Computed values

α-GaN, cadmium substituting for gallium, charge 0, spin 1/2, about Cs symmetry, nucleus: Ga with 4 N at 1.94 to 1.95 Å, 3.52 Å from the atom with the most spin / DD-PBE0 on HSE06 geometries (remark: the isotropic part lacks core polarization) / A_iso(⁶⁹Ga) -15.7 MHz / anisotropic part (A∥ − a_iso)/2 of the ⁶⁹Ga hyperfine interaction 0.41 MHz
monoclinic Ga2O3, defect pair of tin substituting for gallium and lithium substituting for gallium, charge +1, spin 1, on the Ga site with 4 O at a mean 1.84 Å and the Ga site with 6 O at a mean 2.00 Å, about Cs symmetry, nucleus: Ga with 4 O at 1.82 to 1.86 Å, 3.3 Å from the atom with the most spin / r²SCAN on HSE06 geometries (remark: the isotropic part lacks core polarization; in a test radical the isotropic part was over 25% off the all-electron value) / A_iso(⁶⁹Ga) -20.2 MHz / anisotropic part (A∥ − a_iso)/2 of the ⁶⁹Ga hyperfine interaction 0.53 MHz